Computed values

Q: What does rev-vdW-DF2 give for ordered CaSe$_{0.5}$Te$_{0.5}$ (P4/mmm)?
A: The cell volume per atom is 29 Å3/atom.